DFT results

We ran r2SCAN+U on Np2RbCl11 [Ibam] and found that its magnetic moment is 0.00 μB/atom.